Simulation summary

Crystal	Space group	Case	observed	Theory	Remark	Result
Mg2SiO4	P-3m1	B_Si defect, 1 in 6	-	PBEsol	-	ΔE_sub 3.85 eV
SrRhAuGa2	P4/nmm	(1 1 0) face, 6.5 Å film	-	r2SCAN	-	E_surf 1.11 J/m^2
ZrSeTe	P21/m	two-dimensional (2D) nanosheet, 1 layer	-	r2SCAN+D3(BJ)	-	ΔEf -1.22 eV per atom
Al3B2P3As2	R3m	neutral V_Al defect (next to 4 P), 70-atom cell	-	HSE06	doubtful	computed largest energy gap near the Fermi level 1.072 eV; M_tot per cell 0.500 μ_B; maximum atom-resolved spin moment 0.087 μ_B
Hf2CrIr	P4/mmm	-	-	PBEsol+DMFT	-	highest long-lived on-site d-electron moment in the paramagnetic (PM) phase 0.954 μ_B; maximum equal-time d-shell moment 2.178 μ_B; effective mass enhancement 1.643
Ti3Rh2Pt2	C2/m	(0 0 1) face, 12.6 Å film	-	r2SCAN	-	⟨dNN⟩ 2.532 Å; separation of the film's two opposite outermost atomic planes 11.16 Å; shortest interatomic distance d_min 2.408 Å
La9ScSn2	P4/mmm	neutral H interstitial, 24-atom cell	-	r2SCAN	-	electronic density of states near the Fermi level (within about 0.4 eV) 1.192 states/eV per atom
Ta4CN	C2/m	(0 1 0) face, 4.6 Å film	-	HISS	-	electronic density of states near the Fermi level (within about 0.2 eV) 0.392 states/eV per atom
La3B4	Immm	-	-	PET-OMAD-S (machine-learned potential)	-	ΔEf -0.20 eV per atom
Co2AlSi2	P-3m1	Be_Si defect, 25% Be	-	vdW-DF3-opt2	-	electronic density of states near the Fermi level (within about 0.4 eV) 0.596 states/eV per atom
CuAl2-type FeGe2	-	Na_Ge defect, 1 in 16	-	r2SCAN	-	unit-cell edge length a 5.978 Å; c lattice constant 4.930 Å; doped-site bond distance d_avg, averaged over the 15 nearest neighbours 2.968 Å; volume change per atom 2.264 %
tetragonal scheelite LuNbO4	-	(0 0 1) face, 10.7 Å film	-	PBEsol+DMFT	-	highest long-lived on-site d-electron moment in the paramagnetic (PM) phase 0.000 μ_B; maximum equal-time d-shell moment 1.395 μ_B
Au2Ag3	Fdd2	(010) surface, 10.5 Å film	-	HSEsol	doubtful: a label or description may not fit the structure that was computed	workfunction 4.31 eV
GeSe	R-3m	-	GeSe (orthorhombic, Pnma): band gap 1.16 eV	r2SCAN+rVV10	doubtful: the gap is so narrow that the bands may be crossed or inverted	computed VBM–CBM gap 0.10 eV
BiAsSe3	-	two-dimensional (2D) nanosheet	-	HISS+SOC	-	computed largest energy gap near the Fermi level 1.039 eV; computed E_gap (HOMO-LUMO) 1.039 eV
KRuTeO6	P312	-	-	SevenNet-0 (machine-learned potential)	not the ground state	VRH shear modulus G 18.81 GPa; polycrystalline Young's modulus (Hill) 49.52 GPa; C11 115.1 GPa; C12 65.68 GPa; C13 18.55 GPa; C33 43.06 GPa
AuCoS2	P63/mmc	Pb substituting for Co, 1 in 8	-	LDA	-	computed largest energy gap near the Fermi level 0.286 eV; computed E_gap (HOMO-LUMO) 0.000 eV
ZrNi2Sb	P63/mmc	Pd_Ni defect, 1 in 16	-	SOGGA	-	electronic density of states near the Fermi level (within about 0.4 eV) 0.605 states/eV per atom
Ti3SiGe5	C2	-	-	vdW-DF-cx	-	electronic density of states near the Fermi level (within about 0.4 eV) 0.452 states/eV per atom
Si7C	I-42m	(1 0 0) face, 5.2 Å film	-	LDA	-	EA 4.39 eV
MgCdZn3Te5	Imm2	(1 0 0) face, 8.8 Å film	-	PET-MAD-S 1.6 (machine-learned potential)	-	E_surf 0.34 J/m^2
MgFe4Sn6	I-42m	-	-	PBEsol	-	electronic density of states near the Fermi level (within about 0.4 eV) 0.829 states/eV per atom; spin polarization ratio near the Fermi energy -41.49 %; maximum atom-resolved spin moment 0.585 μ_B
Cs2MoOCl5	I4mm	-	-	r2SCAN	-	hole conductivity effective mass (directional harmonic mean) 2.910 m_0; maximum atom-resolved spin moment 0.481 μ_B
NbIrNi4	F-43m	-	-	LDA	-	electronic density of states near the Fermi level (within about 0.4 eV) 1.140 states/eV per atom